* Ag1 Ir3 Ni1 (space group Cm): PBEsol+DMFT largest lasting moment of a d shell in the paramagnet 0.194 μB, largest instantaneous moment of a d shell 1.053 μB, mass enhancement of the quasiparticles 1.208
* Al1 As1 Ga1 P1 (space group Pmm2), external pressure of 3 GPa: GW (G0W0@r²SCAN) theoretical smallest direct gap 2.189 eV
* Ag2 Ca1 Mg2 N6 Si2 Sr1 (space group C2): PBEsol theoretical band gap 1.32 eV
* Cl6 Cs1 Ir1 Li1 (space group P312): r²SCAN formation energy -1.33 eV per atom